Computed values

With GGA-PBEsol, we obtain for Ba₈SiGeBr₈ (space group No. 2) (remark: doubtful: the gap is so narrow that the bands may be inverted) an electron effective mass m* of 0.46 m_e.
With WC, we obtain for a neutral Ti-on-In antisite defect in TiFe₄In intermetallic (space group No. 216) (24-atom cell) (remark: doubtful) a density of states N(E) averaged over approximately EF ± 0.4 eV of 0.861 states/eV per atom, a near-EF spin polarization of -6.48 %, a total magnetization of the cell of 25.26 μ_B and a maximum site-projected spin moment of 1.915 μ_B.